With optB88-vdW//r²SCAN+rVV10, we obtain for the reaction O-H* + Hf(NMe2)4 → O-Hf(NMe2)3* + HNMe2 (Hf(NMe2)4 = tetrakis(dimethylamido)hafnium) at a full inhibitor layer of butanoic acid (bound by nPrCOOH + OH* → C4H7O2* + H2O; 3.4 per nm²), less one molecule per cell, on amorphous SiO2 with 4.1 OH/nm² (1.45 nm² supercell) (remark: not checked against measurements; from a constrained structure, not a true saddle; one patch of a glass that a learned potential made; the slab has a lower form; the true top may be higher) a transition-state energy relative to the separated reactants of -1.16 eV and a surface reaction barrier starting from the adsorbed state of 0.12 eV.
Calculations on the reaction N-H* + HfCp(NMe2)3 → N-Hf(C5H5)(NMe2)2* + HNMe2 (HfCp(NMe2)3 = (cyclopentadienyl)tris(dimethylamido)hafnium) on a-Si3N4 (F: 4.3 nm⁻², NH: 4.3 nm⁻²) (1.16 nm² supercell) with r²SCAN+rVV10 (remark: this method missed its lab check on barriers; crowded by its periodic images; its edge-sharing tetrahedra may be unusually reactive; one patch of a glass that a learned potential made; other bonds change too; the slab has a lower form) yield a transition-state energy relative to the separated reactants of -0.45 eV.
With optB88-vdW//r²SCAN+rVV10, we obtain for the reaction Ru(tmm)(CO)3 → Ru(tmm)(CO)2* + CO* (Ru(tmm)(CO)3 = tricarbonyl(trimethylenemethane)ruthenium) at a full inhibitor layer of acetylacetone (enol) (bound by Hacac → C5H7O2* + ½ H2; 2.5 per nm²) on clean Ru(0001) surface (1.57 nm² supercell) (remark: not checked against measurements; the inhibitors move aside, over an unknown barrier; the top may be a constrained point on the way into the layer) a transition-state energy relative to the separated reactants of 0.41 eV and an inhibitor-induced shift in transition-state energy (inhibited minus uninhibited surface, each at its best site) of 3.55 eV.
With rev-vdW-DF2//r²SCAN+rVV10, we obtain for the reaction O-H* + HfCl4 → O-HfCl3* + HCl at a full inhibitor layer of bis(dimethylamino)dimethylsilane (bound by SiMe2(NMe2)2 + H* → SiC4H12N* + C2H7N; 1.7 per nm²) on amorphous HfO2 with 6.7 OH/nm² (1.19 nm² supercell) (remark: not checked against measurements; one patch of a glass that a learned potential made) a transition-state energy relative to the separated reactants of -0.35 eV, a surface reaction barrier starting from the adsorbed state of 1.44 eV and an inhibitor-induced shift in transition-state energy (inhibited minus uninhibited surface, each at its best site) of 0.97 eV.
With optB88-vdW//r²SCAN+rVV10, we obtain for the reaction [C5H7O2]* + Mo(NMe2)4 → NMe2* + [C5H7O2]Mo(NMe2)3* (Mo(NMe2)4 = tetrakis(dimethylamido)molybdenum) at a full inhibitor layer of acetylacetone (enol) (bound by Hacac → C5H7O2* + ½ H2; 2.7 per nm²) on clean W(110) surface (1.48 nm² supercell) (remark: not checked against measurements; from a constrained structure, not a true saddle) a transition-state energy relative to the separated reactants of 3.61 eV and a surface reaction barrier starting from the adsorbed state of 4.50 eV.
With optB88-vdW//r²SCAN+rVV10, we obtain for the reaction O-H* + MoO2Br2 → O-MoO2Br* + HBr at a full inhibitor layer of acetic acid (bound by AcOH + OH* → C2H3O2* + H2O; 5.4 per nm²) on amorphous Al2O3 with 7.2 OH/nm² (1.11 nm² supercell) (remark: not checked against measurements; one patch of a glass that a learned potential made; the reference layer relaxed to a lower form; the slab has a lower form) a transition-state energy relative to the separated reactants of 0.80 eV, a surface reaction barrier starting from the adsorbed state of 1.69 eV, an inhibitor-induced shift in transition-state energy (inhibited minus uninhibited surface, each at its best site) of 1.74 eV and a reaction energy from the separated reactants to the separated products of 0.98 eV.
With r²SCAN+rVV10, we obtain for the reaction [C4H10O3P]* + Ru(tmm)(CO)3 → [C4H10O3P]Ru(tmm)(CO)2* + CO (Ru(tmm)(CO)3 = tricarbonyl(trimethylenemethane)ruthenium) at a full inhibitor layer of butylphosphonic acid (bound by BuPO3H2 → PC4H10O3* + ½ H2; 5.9 per nm²) on bare Mo(110) (1.54 nm² cell) (remark: not checked against measurements; from a constrained structure, not a true saddle) a transition-state energy relative to the separated reactants of 7.31 eV and a surface reaction barrier starting from the adsorbed state of 7.68 eV.
Calculations on the reaction Si-C + H2S → Si-SH + H-C of one molecule with one Si-C bond in a-SiCN:H with 39 at.% H (modeled as Si36N22C28H54) (single representative site, bond length 1.85 Å, nearest neighbors 1 H, 1 N and 2 C for the attacked Si and 1 H and 3 Si for the leaving C, whose other bonds lie at 106°, 110° and 116° to the breaking bond) with PBE0-D3(BJ) on r²SCAN+rVV10 geometries (remark: barely checked against measurements; the glass is a bond-switching model; probably about 0.2 eV too low, to judge by coupled cluster on molecules) yield a ΔE‡ (relative to the separated gas molecule and glass) of 2.81 eV and an activation energy relative to the molecule's lowest-energy state next to the bond of 3.13 eV.
With RPBE//r²SCAN+rVV10, we obtain for the reaction C6H4N3* + H2O → benzotriazole + OH* at a full inhibitor layer of benzotriazole (bound by benzotriazole → C6H4N3* + ½ H2; 4.7 per nm²) on bare Cu(111) (1.48 nm² cell) (remark: r2SCAN+rVV10 missed its lab check on layers' densities and losses) a transition-state energy relative to the separated reactants of 0.23 eV and an energy of the adsorbed products relative to the separated reactants of 0.16 eV.
With optB88-vdW//r²SCAN+rVV10, we obtain for the reaction O-[C4H12NSi]* + MoO2Cl2 → O-MoOCl2(O[C4H12NSi])* at a full inhibitor layer of bis(dimethylamino)dimethylsilane (bound by SiMe2(NMe2)2 + H* → SiC4H12N* + C2H7N; 3.1 per nm²) on amorphous Ta2O5 with 4.7 OH/nm² (1.27 nm² supercell) (remark: not checked against measurements; one patch of a glass that a learned potential made; the slab has a lower form) a transition-state energy relative to the separated reactants of 1.30 eV, a surface reaction barrier starting from the adsorbed state of 2.23 eV and an energy of the adsorbed products relative to the separated reactants of -0.11 eV.
Calculations on the reaction Si-O + HF → Si-F + H-O of one molecule with one Si-O bond in amorphous phosphosilicate with a 1:8 phosphorus-to-silicon atom ratio (represented by Si32P4O74) (mean of representative bonds, n = 3) with r²SCAN+rVV10 (remark: barely checked against measurements; the glass is a bond-switching model; probably about 0.2 eV too low, to judge by coupled cluster on molecules; at some sites a higher saddle may lie on the way) yield a ΔE‡ (relative to the separated gas molecule and glass) of 1.14 eV and an activation energy relative to the molecule's lowest-energy state next to the bond of 1.69 eV.
Calculations on the reaction Mo(PhEt)2 → C16H19Mo* + H* (by C-H scission, on the surface's metal atoms; Mo(PhEt)2 = bis(ethylbenzene)molybdenum) at a full inhibitor layer of trimethoxy(propyl)silane (bound by Si(nPr)(OMe)3 → SiC5H13O2* + CH3O*; 1.7 per nm²), less one molecule per cell, on clean TiN (100) facet (1.78 nm² supercell) with r²SCAN+rVV10 (remark: not checked against measurements; an unconfirmed saddle; its electronic state is in doubt) yield a transition-state energy relative to the separated reactants of 0.25 eV, a surface reaction barrier starting from the adsorbed state of 1.23 eV and an inhibitor-induced shift in transition-state energy (inhibited minus uninhibited surface, each at its best site) of 0.31 eV.
Calculations on the reaction O-H* + Ru(EtCp)2 → O-Ru(EtCp)* + EtCpH (Ru(EtCp)2 = bis(ethylcyclopentadienyl)ruthenium) at a full inhibitor layer of ethanol (bound by EtOH + OH* → C2H5O* + H2O; 4.5 per nm²), less one molecule per cell, on hydroxylated monoclinic ZrO2 (-111) surface with a bridging OH density of 4.5 nm⁻² (1.33 nm² supercell) with ωB97M-V//r²SCAN+rVV10 (remark: not checked against measurements) yield a transition-state energy relative to the separated reactants of 1.74 eV, a surface reaction barrier starting from the adsorbed state of 2.80 eV, an inhibitor-induced shift in transition-state energy (inhibited minus uninhibited surface, each at its best site) of 0.73 eV, an energy of the adsorbed products relative to the separated reactants of 1.14 eV and a reaction energy from the separated reactants to the separated products of 2.15 eV.
Calculations on the reaction Si-O + H2O → Si-OH + H-O of one molecule with one Si-O bond in amorphous La2Si2O7 network (at a representative 1.6 Å Si–O bond, with the attacked Si coordinated by 4 O, and the leaving O by 1 Si and 2 La at 124° and 134° to that bond) with r²SCAN+rVV10 (remark: barely checked against measurements; a learned potential made the glass; other bonds change too; probably about 0.2 eV too low, to judge by coupled cluster on molecules; the search is unsure in glasses with a metal; the highest of 3 saddles; a higher saddle may lie on the way) yield a ΔE‡ (relative to the separated gas molecule and glass) of 0.92 eV.
With r²SCAN on r²SCAN+rVV10 geometries, we obtain for the reaction Si-N + CH3OH → Si-OCH3 + H-N of one molecule with one Si-N bond in hydrogenated amorphous silicon nitride (SiN:H) with 20% H (modelled as Si44N62H26) (mean over 3 typical bonds) (remark: barely checked against measurements; the glass is a bond-switching model; probably about 0.2 eV too low, to judge by coupled cluster on molecules; many such bonds gave no path; at some sites the attacked bond doesn't fully break; a higher saddle may lie on the way; at some sites it includes a lasting rearrangement of the glass) a ΔE‡ (relative to the separated gas molecule and glass) of 3.22 eV.
With rev-vdW-DF2//r²SCAN+rVV10, we obtain for the reaction O-H* + Ru(tmm)(CO)3 → O-Ru(CO)3(tmm·H)* (Ru(tmm)(CO)3 = tricarbonyl(trimethylenemethane)ruthenium) at a full inhibitor layer of bis(dimethylamino)dimethylsilane (bound by SiMe2(NMe2)2 + H* → SiC4H12N* + C2H7N; 2.0 per nm²), less one molecule per cell, on amorphous TiO2 with 4.1 OH/nm² (1.46 nm² supercell) (remark: not checked against measurements; one patch of a glass that a learned potential made) a transition-state energy relative to the separated reactants of 0.48 eV, a surface reaction barrier starting from the adsorbed state of 1.09 eV, an inhibitor-induced shift in transition-state energy (inhibited minus uninhibited surface, each at its best site) of 0.13 eV and an energy of the adsorbed products relative to the separated reactants of -0.61 eV.
Calculations on the reaction O-[C6H11]* + HfCl4 → O-HfCl3* + [C6H11]Cl at a full inhibitor layer of 3-hexyne (bound by hexyne + H* → C6H11*; 2.7 per nm²) on native oxide of molybdenum, modeled as amorphous MoO3 with 4.1 OH per nm² (1.46 nm² supercell) with optB88-vdW//r²SCAN+rVV10 (remark: not checked against measurements; from a constrained structure, not a true saddle; its electronic state is in doubt; one patch of a glass that a learned potential made; other bonds change too) yield a transition-state energy relative to the separated reactants of -0.18 eV and a surface reaction barrier starting from the adsorbed state of 0.86 eV.
Calculations on the reaction Si-CH3 + NH3 → Si-NH2 + CH4 of one molecule with one Si-CH3 bond in porous organosilica glass (SiCOH) with Me/Si = 2/3 (simulation cell: Si27C18O45H54) (1.84 Å bond selected for a low-energy activated complex, first shell of 3 O and 1 C for the attacked Si, 3 H and 1 Si for the leaving C, Si–C–neighbor angles 109°, 112°, 112°) with PBE0-D3(BJ) on r²SCAN+rVV10 geometries (remark: barely checked against measurements; the glass is a bond-switching model; probably about 0.2 eV too low, to judge by coupled cluster on molecules) yield a ΔE‡ (relative to the separated gas molecule and glass) of 2.02 eV and an activation energy relative to the molecule's lowest-energy state next to the bond of 2.32 eV.